- Ag$_2$SSe$_2$Sn (#36): HSE mean atomic volume 26.9 Å³/atom
- 4H-ZnS (P63mc), Ti substituting for Zn (site 2 of 2), 1 in 16: HSE calculated largest spacing between adjacent energy levels near the Fermi level 1.639 eV, calculated E$_{gap}$ (HOMO-LUMO) 1.466 eV, total magnetic moment per cell 2 μ_B, largest atomic spin magnetic moment 1.574 μ_B; vs measured: undoped ZnS (4H, P63mc): band gap = 3.85 eV
- GeScSe (#129), (100)-oriented surface, 9.2 Å film: r²SCAN calculated E$_g$ 0.00 eV
- AlZn$_7$ (#187): GGA-PBEsol electronic density of states near the Fermi level (within about 0.4 eV) 0.246 states/eV per atom
- LaOS (#64), (110)-oriented surface, 10.7 Å film: GGA-PBEsol ionization energy 3.54 eV
- 3R beta-CCuNS (#160), Co at the Cu position, 12.5% Co: SOGGA calculated E$_{gap}$ (HOMO-LUMO) 0.069 eV
- Cu$_2$P$_2$Sn (#164), (11$\bar{2}$0)-oriented surface, 5.7 Å film: HSE calculated E$_g$ 0.00 eV
- Fr$_2$I$_4$Sn (#139): HSE formation energy from the elements -1.25 eV/atom
- CoPtO4 (I41md): r²SCAN lattice parameter along the a axis 6.230 Å, lattice constant c 6.005 Å
- CoGaMnNb (#216), (110)-oriented surface, 4.2 Å film: HISS magnetization M 1.00 μ_B/atom
- AlAs$_2$In$_3$P$_2$ (#35): r²SCAN lattice parameter along the a axis 8.315 Å, b-axis length 8.345 Å, lattice constant c 5.894 Å, density 4.736 g/cm^3, mean nearest-neighbour distance 2.481 Å, average distance from As to its 4 nearest neighbors 2.581 Å
- Ta$_8$Ti (#139), (100)-oriented surface, 14.7 Å film: r²SCAN γ$_{surf}$ 2.68 J m-2
- Ni$_5$Ru$_3$Si$_{12}$ (#21): GGA-PBEsol formation energy from the elements -0.35 eV/atom
- As$_3$Ga$_3$InP (#160), (11$\bar{2}$0)-oriented surface, 8.1 Å film: HSEsol+SOC calculated E$_g$ 1.66 eV
- Se2S (P21), As substituting for Se (site 2 of 2), 1 in 24: GW (G0W0@r2SCAN) (remark: doubtful) calculated largest spacing between adjacent energy levels near the Fermi level 1.219 eV
- Mg$_4$NiO$_5$ (#12), (100)-oriented surface, 17.1 Å film: HSE electron affinity (EA) 3.62 eV